Calculated properties

Within r2SCAN+rVV10, PbSmInBr<sub>6</sub> in P-31c, #163 is found to have a hole mass (in the ab plane) of 1.0 m_e and a hole mass (along c) of 5.7 m_e.
Within DFT-r2SCAN, SrH<sub>2</sub>BrF<sub>8</sub> in P-1, #2 is found to have a hole mass (at 8° from [101]) of 44 m_e.
Ba<sub>2</sub>La<sub>4</sub>CuPtO<sub>10</sub> in Cmmm, #65 was studied in DFT-r2SCAN, where its hole mass (along c) equals 2.2 m_e, its hole mass (along b) equals 4.8 m_e and its hole mass (along a) equals 12 m_e.
Ca4SiBr4 in C2/m was studied in r2SCAN+rVV10, where its hole mass (along b) equals 0.27 m_e, its hole mass (at 10° from the normal to the bc plane) equals 8.5 m_e and its hole mass (at 10° from c) equals 13 m_e.
Within r2SCAN+rVV10, Na<sub>2</sub>NpCl<sub>5</sub> in Cmcm, #63 is found to have a hole mass (along c) of 14 m_e.
Within r2SCAN+U, AgNiAuF<sub>6</sub> in P-31c, #163 is found to have a hole mass (in the ab plane) of 7.9 m_e and a hole mass (along c) of 5.6 m_e.
Within r2SCAN+U, KMo<sub>3</sub>O<sub>6</sub>(PO<sub>4</sub>)<sub>2</sub> in P2<sub>1</sub>/m, #11 is found to have a hole mass (along b) of 1.9 m_e.
LaAgZnAs<sub>2</sub> in P3m1, #156 was studied in DFT-r2SCAN, where its hole mass (in the ab plane) equals 0.24 m_e and its hole mass (along c) equals 0.65 m_e.
Na2TlReCl8 in P2/m was studied in r2SCAN+rVV10, where its hole mass (along [101]) equals 0.15 m_e and its hole mass (along b) equals 0.27 m_e.
TlNiSO<sub>4</sub> in P2<sub>1</sub>/m, #11 was studied in r2SCAN+U, where its hole mass (along a) equals 0.28 m_e, its hole mass (along b) equals 20 m_e and its hole mass (normal to the ab plane) equals 36 m_e.
Within r2SCAN+rVV10, TlSnBr3 in R3c is found to have a hole mass (in the ab plane) of 2.3 m_e and a hole mass (along c) of 2.5 m_e.
Mg<sub>2</sub>Ga<sub>2</sub>SeS<sub>4</sub> in P-3m1, #164 was studied in r2SCAN+rVV10, where its hole mass (in the ab plane) equals 0.83 m_e.
UO2(HSO4)2 in P21/c was studied in DFT-r2SCAN, where its hole mass (along b) equals 17 m_e, its hole mass (at 9° from a) equals 21 m_e and its hole mass (at 9° from the normal to the ab plane) equals 30 m_e.
Cs2PbTeSe in P21/m was studied in r2SCAN+rVV10, where its hole mass (along b) equals 0.46 m_e, its hole mass (at 14° from a) equals 3.3 m_e and its hole mass (at 14° from the normal to the ab plane) equals 5.2 m_e.
BaCe2CuS5 in I4/mcm was studied in DFT-r2SCAN, where its hole mass (in the ab plane) equals 26 m_e.
Rb<sub>5</sub>ClF<sub>4</sub> in C2/m, #12 was studied in r2SCAN+rVV10, where its hole mass (along b) equals 1.3 m_e.
Within r2SCAN+rVV10, Rb<sub>4</sub>LaU<sub>3</sub>Te<sub>8</sub> in R-3m, #166 is found to have a hole mass (in the ab plane) of 0.67 m_e.
Within DFT-r2SCAN, CsGaF<sub>4</sub> in P4/mmm, #123 is found to have a hole mass (in the ab plane) of 3.8 m_e and a hole mass (along c) of 3.2 m_e.
Within r2SCAN+rVV10, CsSmTe<sub>2</sub> in R-3m, #166 is found to have a hole mass (in the ab plane) of 0.39 m_e and a hole mass (along c) of 2.5 m_e.
Bi3(TeO6)(BO3) in P63 was studied in DFT-r2SCAN, where its hole mass (in the ab plane) equals 2.0 m_e and its hole mass (along c) equals 0.74 m_e.
Within DFT-r2SCAN, CaReO<sub>4</sub> in Pbcn, #60 is found to have a hole mass (along c) of 1.9 m_e and a hole mass (along a) of 3.9 m_e.
Fr<sub>6</sub>Co<sub>2</sub>O<sub>5</sub> in Cm, #8 was studied in r2SCAN+U+rVV10, where its hole mass (at 5° from c) equals 40 m_e.
CsYSnCl<sub>6</sub> in P312, #149 was studied in r2SCAN+rVV10, where its hole mass (in the ab plane) equals 7.0 m_e and its hole mass (along c) equals 33 m_e.
LuAc2SbO7 in Imma was studied in DFT-r2SCAN, where its hole mass (along a) equals 0.61 m_e, its hole mass (along b) equals 4.5 m_e and its hole mass (along c) equals 7.0 m_e.